Calculated properties

[DFT-PBEsol] (100)-oriented anatase TiO2/HfO2 superlattice, 2 and 1 cation planes in turn, stress-free, space group Imma, the ideal anatase cell's axes, single domain at 0 K and fixed strain (remark: the same calculation in r2SCAN+rVV10 missed its lab check; functionals give different space groups): average static dielectric constant = 63.9, total (electronic + ionic) out-of-plane dielectric constant = 52.3, static dielectric constant along a = 52.3, b-axis static dielectric constant = 114, static permittivity εc = 25.7
[hybrid DFT (HSE06)] Ba-doped, O-deficient tetragonal Hf0.75Zr0.25O2 (P42/nmc) with Ba on 6.25% of cation sites and compensating vacancies on 3.12% of O sites, stress-free, one quasi-random Hf23Zr7Ba2O62 cell (remark: the same calculation in r2SCAN+rVV10 missed its lab check; the tetragonal cell is distorted, and is tetragonal only on average; linear only in small fields): mean static relative permittivity at constant strain = 27.5, lowest principal static dielectric constant at constant strain = 22.6, intermediate principal static κ at fixed strain = 28.3, largest principal static εr at constant strain = 31.7
[r2SCAN+rVV10] monoclinic (P21/c) ZrO2 with Nd on 6.25% of the cation sites and compensating vacancies on 1.56% of the O sites, clamped to the polar phase's (001) plane at -2% biaxial strain, in its own lowest orientation, one quasi-random Zr30Nd2O63 cell (remark: not checked against measurements): mean static relative permittivity at constant strain = 19.4, out-of-plane static dielectric constant (constant strain, long axis parallel to the film normal, twofold axis perpendicular to it) = 16.8, direction-averaged optical permittivity = 4.89, lowest principal static dielectric constant at constant strain = 16.6, intermediate principal static κ at fixed strain = 20.2, largest principal static εr at constant strain = 21.3
[r2SCAN+rVV10 with PBEsol's Born charges and ε∞] rock-salt MgO with 2 Ga for Mg and 1 Mg vacancy in 16 formula units, lowest arrangement found, stress-free, space group I4/mmm, pseudocubic axes a ≤ b ≤ c, single domain at 0 K and fixed strain (remark: this method missed its lab check; r2SCAN+rVV10 misses the rise in permittivity seen in real (Be,Mg)O films): average static dielectric constant = 11.2, static dielectric constant along a = 9.96, b-axis static dielectric constant = 9.96, static permittivity εc = 13.7
[hybrid DFT (HSE06)] ZrO2 in the tetragonal P42/nmc phase with 6.25% strontium and 12.5% tantalum substitution on the cation sublattice, stress-free, one quasi-random Zr26Ta4Sr2O64 cell (remark: the same calculation in r2SCAN+rVV10 missed its lab check; the tetragonal cell is distorted, and is tetragonal only on average): mean static relative permittivity at constant strain = 35.2, lowest principal static dielectric constant at constant strain = 19.3, intermediate principal static κ at fixed strain = 32.5, largest principal static εr at constant strain = 53.9
[DFT (LDA)] HfO2 in the tetragonal P42/nmc phase with 6.25% silicon and 6.25% titanium substitution on the cation sublattice, stress-free, one quasi-random Hf28Si2Ti2O64 cell (remark: the same calculation in r2SCAN+rVV10 missed its lab check; the tetragonal cell is distorted, and is tetragonal only on average; the cell is held, and may deform if free): mean static relative permittivity at constant strain = 52.1, lowest principal static dielectric constant at constant strain = 20.0, intermediate principal static κ at fixed strain = 56.8, largest principal static εr at constant strain = 79.4
[DFT-PBEsol] Pca2₁ Hf0.75Zr0.25O2 with 12.5% Y on cation sites, compensated by vacancies on 3.12% of O sites, stress-free, one quasi-random Hf21Zr7Y4O62 cell: mean static relative permittivity at constant strain = 24.5, clamped static relative permittivity along a (long axis) = 21.0, constant-strain static dielectric constant, b-axis component = 24.8, εcc(0) at fixed strain, c being the polar axis = 27.8
[DFT (LDA)] anatase TiO2 with 1 Be for Ti and 1 W for Ti in 16 formula units, lowest arrangement found, stress-free, space group P1, the ideal anatase cell's axes a ≤ b, single domain at 0 K and fixed strain (remark: the same calculation in r2SCAN+rVV10 missed its lab check; the cell is polar, so this may be a frozen ferroelectric's response): average static dielectric constant = 41.4, static dielectric constant along a = 49.0, b-axis static dielectric constant = 50.5, static permittivity εc = 24.6
[r2SCAN+rVV10 with PBEsol's Born charges and ε∞] (100)-oriented anatase TiO2/SnO2 superlattice, 2 and 2 cation planes in turn, stress-free, space group Pmna, the ideal anatase cell's axes, single domain at 0 K and fixed strain (remark: this method missed its lab check): average static dielectric constant = 29.9, total (electronic + ionic) out-of-plane dielectric constant = 17.8, static dielectric constant along a = 17.8, b-axis static dielectric constant = 54.7, static permittivity εc = 17.2
[DFT (r2SCAN)] ferroelectric orthorhombic HfO2 (space group Pca21) with 6.25% of the anion sites occupied by Se, stress-free, Hf32O60Se4 cell: mean static relative permittivity at constant strain = 25.1, clamped static relative permittivity along a (long axis) = 24.2, constant-strain static dielectric constant, b-axis component = 25.0, εcc(0) at fixed strain, c being the polar axis = 26.0
[DFT (LDA)] (Mg + Sb)-doped rutile TiO2 (12-f.u. cell, Ti sites substituted with 4 Mg and 8 Sb), lowest arrangement found, stress-free, space group P42/mnm, the ideal rutile cell's axes a ≤ b, single domain at 0 K and fixed strain (remark: the same calculation in r2SCAN+rVV10 missed its lab check; undoped rutile TiO2 comes out much too soft): average static dielectric constant = 10.6, static dielectric constant along a = 11.4, b-axis static dielectric constant = 11.4, static permittivity εc = 9.14
[hybrid DFT (HSE06)] HfO2 in the tetragonal P42/nmc phase with 3.12% calcium and 3.12% molybdenum substitution on the cation sublattice, stress-free, one quasi-random Hf30CaMoO64 cell (remark: the same calculation in r2SCAN+rVV10 missed its lab check; the tetragonal cell is distorted, and is tetragonal only on average; linear only in small fields): mean static relative permittivity at constant strain = 44.1, lowest principal static dielectric constant at constant strain = 21.1, intermediate principal static κ at fixed strain = 48.2, largest principal static εr at constant strain = 62.9
[r2SCAN+rVV10] tetragonal (P42/nmc) HfO2 with N on 1.56% and H on 1.56% of the anion sites, stress-free, Hf32O62NH cell (remark: this method missed its lab check; functionals disagree widely): mean static relative permittivity at constant strain = 78.1, lowest principal static dielectric constant at constant strain = 17.4, intermediate principal static κ at fixed strain = 105.3, largest principal static εr at constant strain = 111.6
[DFT (LDA)] anatase TiO2 with 4 Ti replaced by Sb and 1 Ti vacancy per 16 f.u., lowest arrangement found, stress-free, space group P1, the ideal anatase cell's axes a ≤ b, single domain at 0 K and fixed strain (remark: the same calculation in r2SCAN+rVV10 missed its lab check): average static dielectric constant = 26.5, static dielectric constant along a = 27.9, b-axis static dielectric constant = 33.7, static permittivity εc = 17.8
[DFT (LDA)] HfO2 in the tetragonal P42/nmc phase with 3.12% aluminum and 3.12% phosphorus substitution on the cation sublattice, stress-free, one quasi-random Hf30AlPO64 cell (remark: the same calculation in r2SCAN+rVV10 missed its lab check; the tetragonal cell is distorted, and is tetragonal only on average): mean static relative permittivity at constant strain = 33.6, lowest principal static dielectric constant at constant strain = 21.2, intermediate principal static κ at fixed strain = 38.2, largest principal static εr at constant strain = 41.3
[DFT-PBEsol] TiO2 in the rutile structure with Sb on 1 of the Ti sites and N on 1 of the O sites in 16 formula units, lowest arrangement found, stress-free, space group Cm, the ideal rutile cell's axes a ≤ b, single domain at 0 K and fixed strain (remark: the same calculation in r2SCAN+rVV10 missed its lab check; functionals disagree on whether it's polar; the cell is polar, so this may be a frozen ferroelectric's response; undoped rutile TiO2 comes out much too soft): average static dielectric constant = 290, static dielectric constant along a = 228, b-axis static dielectric constant = 228, static permittivity εc = 414
[DFT-PBEsol] Pca2₁ Hf0.75Zr0.25O2 with 6.25% Al on cation sites, compensated by vacancies on 1.56% of O sites, stress-free, one quasi-random Hf23Zr7Al2O63 cell: mean static relative permittivity at constant strain = 25.2, clamped static relative permittivity along a (long axis) = 20.9, constant-strain static dielectric constant, b-axis component = 25.7, εcc(0) at fixed strain, c being the polar axis = 28.8
[DFT (LDA)] HfO2 in the tetragonal P42/nmc phase with 9.38% lanthanum and 9.38% vanadium substitution on the cation sublattice, stress-free, one quasi-random Hf26La3V3O64 cell (remark: the same calculation in r2SCAN+rVV10 missed its lab check; the tetragonal cell is distorted, and is tetragonal only on average): mean static relative permittivity at constant strain = 32.7, lowest principal static dielectric constant at constant strain = 24.2, intermediate principal static κ at fixed strain = 34.5, largest principal static εr at constant strain = 39.3
[hybrid DFT (HSE06)] P21/c monoclinic phase of Hf0.5Zr0.5O2 with La dopants on 3.12% of cation sites and P co-dopants on 3.12%, stress-free, one quasi-random Hf15Zr15LaPO64 cell: mean static relative permittivity at constant strain = 19.2, lowest principal static dielectric constant at constant strain = 16.3, intermediate principal static κ at fixed strain = 19.9, largest principal static εr at constant strain = 21.3
[DFT (LDA)] perovskite BaTiO3 with 2 La for Ba and 2 Ga for Ti in 8 formula units, one quasi-random cell, stress-free, space group Cm, pseudocubic axes a ≤ b ≤ c, single domain at 0 K and fixed strain (remark: the same calculation in r2SCAN+rVV10 missed its lab check; the cell is polar, so this may be a frozen ferroelectric's response): average static dielectric constant = 194, static dielectric constant along a = 388, b-axis static dielectric constant = 97.1, static permittivity εc = 97.1
[DFT (LDA)] perovskite BaTiO3 with 4 La for Ba and 4 Sc for Ti in 8 formula units, one quasi-random cell, stress-free, space group Cc, pseudocubic axes a ≤ b ≤ c, single domain at 0 K and fixed strain (remark: the same calculation in r2SCAN+rVV10 missed its lab check; the cell is polar, so this may be a frozen ferroelectric's response): average static dielectric constant = 54.1, static dielectric constant along a = 56.0, b-axis static dielectric constant = 56.0, static permittivity εc = 50.2
[DFT (LDA)] Pr-substituted m-phase ZrO2 (P21/c) with a Pr cation fraction of 18.8% and a compensating O-vacancy fraction of 4.69%, stress-free, one quasi-random Zr26Pr6O61 cell: mean static relative permittivity at constant strain = 20.4, lowest principal static dielectric constant at constant strain = 18.0, intermediate principal static κ at fixed strain = 20.7, largest principal static εr at constant strain = 22.6
[hybrid DFT (HSE06)] monoclinic (P21/c) ZrO2 with Ho on 18.8% of the cation sites and compensating vacancies on 4.69% of the O sites, stress-free, one quasi-random Zr26Ho6O61 cell: mean static relative permittivity at constant strain = 18.5, lowest principal static dielectric constant at constant strain = 16.5, intermediate principal static κ at fixed strain = 19.0, largest principal static εr at constant strain = 20.1
[DFT-PBEsol] Y-substituted m-phase HfO2 (P21/c) with an Y cation fraction of 12.5% and a compensating O-vacancy fraction of 3.12%, clamped to the polar phase's (001) plane at +2% biaxial strain, in its own lowest orientation, one quasi-random Hf28Y4O62 cell (remark: not checked against measurements): mean static relative permittivity at constant strain = 18.0, static out-of-plane κ at fixed strain, long and twofold axes in the film plane = 20.1, direction-averaged optical permittivity = 4.80, lowest principal static dielectric constant at constant strain = 15.7, intermediate principal static κ at fixed strain = 18.1, largest principal static εr at constant strain = 20.1
[DFT-PBEsol] (Zn, Ta) co-doped BaZrO3 perovskite (1 Zn and 2 Ta on Zr sites per 8 f.u.), lowest arrangement found, stress-free, space group P4/m, pseudocubic axes a ≤ b ≤ c, single domain at 0 K and fixed strain (remark: the same calculation in r2SCAN+rVV10 missed its lab check): average static dielectric constant = 63.6, static dielectric constant along a = 55.5, b-axis static dielectric constant = 67.6, static permittivity εc = 67.6
[DFT (LDA)] P21/c monoclinic phase of HfO2 with Mg dopants on 3.12% of cation sites and Ta co-dopants on 6.25%, stress-free, one quasi-random Hf29Ta2MgO64 cell: mean static relative permittivity at constant strain = 17.9, lowest principal static dielectric constant at constant strain = 14.6, intermediate principal static κ at fixed strain = 18.6, largest principal static εr at constant strain = 20.6
[DFT (LDA)] monoclinic HfO2 of space group P21/c doped with Al (3.12% of cation sites) and Sc (3.12% of cation sites), compensated by vacancies on 1.56% of O sites, stress-free, one quasi-random Hf30AlScO63 cell: mean static relative permittivity at constant strain = 17.5, lowest principal static dielectric constant at constant strain = 14.7, intermediate principal static κ at fixed strain = 18.4, largest principal static εr at constant strain = 19.5
[DFT (LDA)] Ba-substituted rocksalt SrO (1 Ba_Sr per 16-f.u. cell), stress-free, space group Im-3m, pseudocubic axes a ≤ b ≤ c, single domain at 0 K and fixed strain (remark: the same calculation in r2SCAN+rVV10 missed its lab check): average static dielectric constant = 20.5, static dielectric constant along a = 20.5, b-axis static dielectric constant = 20.5, static permittivity εc = 20.5
[DFT-PBEsol] SrTiO3 (perovskite, 8 f.u. cell, 6 Ca in place of Sr, 6 Hf in place of Ti), one quasi-random cell, stress-free, space group P1, pseudocubic axes a ≤ b ≤ c, single domain at 0 K and fixed strain (remark: the same calculation in r2SCAN+rVV10 missed its lab check; the perovskite cell's tilts and polarity may come from its cation order; the cell is polar, so this may be a frozen ferroelectric's response; omits the quantum motion that keeps real SrTiO3 non-polar): average static dielectric constant = 41.7, static dielectric constant along a = 56.3, b-axis static dielectric constant = 40.4, static permittivity εc = 28.3
[DFT-PBEsol] Sn-doped m-ZrO2 (P21/c), 6.25 cat% Sn, clamped to the polar phase's (111) plane at +2% biaxial strain, in its own lowest orientation, one quasi-random Zr30Sn2O64 cell (remark: not checked against measurements): mean static relative permittivity at constant strain = 21.8, out-of-plane static permittivity at fixed strain, long axis about 55° and twofold axis about 55° from the film normal, with the normal inside the obtuse monoclinic angle = 22.3, direction-averaged optical permittivity = 5.46, lowest principal static dielectric constant at constant strain = 18.3, intermediate principal static κ at fixed strain = 22.9, largest principal static εr at constant strain = 24.1
[hybrid DFT (HSE06)] Pca2₁ HfO2 with Ba on 6.25% and Nb on 12.5% of the cation sites, stress-free, one quasi-random Hf26Nb4Ba2O64 cell: mean static relative permittivity at constant strain = 26.5, clamped static relative permittivity along a (long axis) = 22.8, constant-strain static dielectric constant, b-axis component = 29.7, εcc(0) at fixed strain, c being the polar axis = 26.9
[DFT-PBEsol] monoclinic (P21/c) ZrO2 with Al on 12.5% of the cation sites and compensating vacancies on 3.12% of the O sites, with the dopants clustered on neighbouring sites, stress-free, Zr28Al4O62 cell: mean static relative permittivity at constant strain = 19.4, lowest principal static dielectric constant at constant strain = 16.8, intermediate principal static κ at fixed strain = 19.2, largest principal static εr at constant strain = 22.0